Computed values

crystal	case	functional	remark	result
Mo(110)/a-Al2O3/Mo(110) (+6.2 O/nm²)	O atom (bonded to 3 Al at 1.77 to 2.07 Å; 1.7 Å from the defect's centre; 3.1 Å into the amorphous Al2O3 from the electrode's outer plane) at an O vacancy (3.9 Å into the amorphous Al2O3 from the electrode's outer plane) in a stack	LAK ΔSCF on r2SCAN geometries	atoms' shifts narrowly missed their lab check; one small model of the interface; the stack has a lower, rebuilt form; includes a wider rearrangement of the stack; the shift's zero is unsure by a few tenths of an eV	O 1s core-level shift (CLS) referenced to the average binding energy 3 to 5.5 Å from the metal in amorphous Al2O3 with the defect absent -0.08 eV
amorphous phase of In-Ga-Zn-O with 1:4:1 cation stoichiometry	O atom (neighbours Ga at 1.87 Å (which has 4 O), Ga at 2.04 Å (6 O), In at 2.08 Å (5 O)), sample 2, generated by quenching, no defect introduced	HSE06 ΔSCF on r2SCAN geometries	not checked against measurements; a learned potential made the glass	O 1s core-level shift (CLS) from the mean O binding energy in the pristine film -0.19 eV
SiO2 on (001)-oriented Si0.75Ge0.25 strained to match the silicon lattice	O atom (bonded to 2 Si at 1.62 Å with an angle of 148°; 2.4 Å from the defect's centre; 5.5 Å into the amorphous SiO2 from the interface) at an O vacancy (charge 0; 4.5 Å into the amorphous SiO2 from the interface) in a stack	r2SCAN ΔSCF on HSE06 geometries	atoms' shifts narrowly missed their lab check; one small model of the interface; the alloy is an ordered stand-in	O 1s binding energy shift with respect to the same atom without the defect -0.11 eV
amorphous Ga-Zn-O with Ga:Zn = 1:5	O atom (neighbours Ga at 1.91 Å (which has 4 O), Zn at 1.97 Å (4 O), Zn at 2.03 Å (4 O), Zn at 2.03 Å (4 O)), sample 1, generated by quenching, no defect introduced	LAK ΔSCF on r2SCAN geometries	not checked against measurements; a learned potential made the glass	O 1s core-level shift (CLS) from the mean O binding energy in the pristine film 0.31 eV
underdense amorphous InGaZnO4 of density 4.75 g/cm³	O atom (neighbours Ga at 1.90 Å (which has 4 O), Zn at 2.00 Å (4 O), In at 2.21 Å (5 O), In at 2.51 Å (5 O); 2.5 Å from the defect) at interstitial H (charge -1; as H on metal; nearest metals Ga at 1.6 Å, Ga at 2.0 Å, Ga at 2.8 Å, Zn at 3.3 Å and In at 3.4 Å)	HSE06 ΔSCF on r2SCAN geometries	not checked against measurements; a learned potential made the glass; usually not the lowest form at this charge; without the cell's charged background, about 0.2 eV higher per unit of positive charge	O 1s core-level shift (CLS) from the mean O binding energy in the pristine film -0.09 eV
adsorbate-free CoSi2(111) cut to expose an intact Si-Co-Si sandwich layer	O atom (bonded to H and Si, and to Si of the surface) of intact adsorbed SiMe3(OH), surface concentration Γ = 0.91 nm⁻²	r2SCAN ΔSCF on r2SCAN+rVV10 geometries	not checked against measurements	core-level O 1s binding-energy shift (relative to O bonded to H and Si in gaseous SiMe3(OH), after adding the adsorbate-free surface's work function) 0.42 eV; initial-state part of the O 1s shift (relative to O bonded to H and Si in gaseous SiMe3(OH), after adding the adsorbate-free surface's work function) 3.51 eV; final-state (screening) part of the O 1s shift (relative to O bonded to H and Si in gaseous SiMe3(OH), after adding the adsorbate-free surface's work function) -3.09 eV
Al2O3 on Si(001)	O atom (bonded to 1 Si at 1.68 Å and 2 Al at 1.84 to 2.10 Å; 1.8 Å from the defect's centre; 1.2 Å into the amorphous Al2O3 from the interface) at an O vacancy (charge 0; 0.2 Å into the amorphous Al2O3 from the interface) in a stack	HSE06 ΔSCF	atoms' shifts narrowly missed their lab check; one small model of the interface; includes a wider rearrangement of the stack	ΔEB(O 1s) referenced to the average line position inside the a-Al2O3 layer without the defect -0.18 eV
Ga2O3 with an amorphous structure	O atom (of a hydroxyl; neighbours Ga at 1.90 Å (which has 4 O), Ga at 1.91 Å (5 O); H at 1.014 Å; 1.01 Å from the defect) at an O vacancy holding two H (charge +2; as one H on metal and a hydroxyl; the missing O was bonded to 4 Ga; nearest metals Ga at 1.8 Å, Ga at 2.1 Å, Ga at 2.2 Å, Ga at 2.4 Å and Ga at 3.3 Å)	r2SCAN ΔSCF	a learned potential made the glass; without the cell's charged background, about 0.2 eV higher per unit of positive charge	O 1s core-level shift (CLS) from the mean O binding energy in the pristine film 1.60 eV
hydroxylated m-HfO2(-111) slab with 2.3 singly coordinated and 2.3 bridge-bonded OH groups per nm² of surface	O atom (in H2HfO2; bonded to H and Hf) of the adsorbed product of the step O-H* + O-Hf(OH)3* → (O)2Hf(OH)2* + H2O (earlier: HfCl4 binds at O-H and loses Cl as HCl, then H2O replaces the grafted group's Cl with OH, releasing HCl (three times)), surface concentration Γ = 0.76 nm⁻²	HSE06 ΔSCF on r2SCAN+rVV10 geometries	not checked against measurements; the product may have lower forms	O 1s CLS relative to O coordinated to 2 H in an isolated H2O molecule -2.74 eV
amorphous HfO2 on amorphous InGa3Zn2O8	O atom (bonded to 3 Hf at 2.05 to 2.12 Å; 5.5 Å into the amorphous HfO2 from the interface) in a stack	PBEsol ΔSCF on HSE06 geometries	atoms' shifts narrowly missed their lab check; one small model of the interface; includes this model's interface dipole	O 1s binding energy shift relative to the average inside the amorphous InGa3Zn2O8 -0.84 eV; O 1s binding energy shift without final-state screening, measured from the average line inside the amorphous InGa3Zn2O8 -0.88 eV; final-state contribution to the O 1s core-level shift relative to the mean line inside the amorphous InGa3Zn2O8 0.04 eV
Si(001)–SiO2 interface model 3	O atom (bonded to 2 Si at 1.62 to 1.64 Å with an angle of 132°; 3.4 Å from the defect's centre; 1.6 Å into the Si from the interface) at a Si dangling bond (backed by three Si, a model of the Pb1 centre) (charge 0; spin moment 1 μB; 1.1 Å into the Si from the interface) in a stack	HSE06 ΔSCF	atoms' shifts narrowly missed their lab check; one small model of the interface; the mean of any spin-split line; includes this model's interface dipole	ΔEB(O 1s) referenced to the average line position inside the a-SiO2 layer without the defect -1.65 eV
amorphous In-Zn-O with In:Zn = 1:3	O atom (neighbours Zn at 1.89 Å (which has 4 O), Zn at 1.98 Å (5 O), In at 2.13 Å (6 O), In at 2.22 Å (4 O); 3.19 Å from the defect) at an O vacancy (charge 0; the missing O was bonded to 2 In and 2 Zn; nearest metals Zn at 1.5 Å, In at 1.9 Å, In at 2.4 Å, Zn at 2.6 Å and Zn at 3.0 Å)	LAK ΔSCF on r2SCAN geometries	not checked against measurements; a learned potential made the glass; it may ionize in a larger cell; includes a lasting rearrangement of the glass	O 1s core-level shift (CLS) from the mean O binding energy in the pristine film -0.36 eV